| Crystal | Case | Theory | Remark | Hirshfeld moment of Pb [μB] | Net spin moment [μB] |
|---|---|---|---|---|---|
| single Pb atom on free-standing ML 1T-HfSe2 with a top-bottom Se vacancy pair at the shortest possible separation | at its adsorption site | r2SCAN+rVV10 | the spin state depends on the k-mesh | 0.41 | 2 |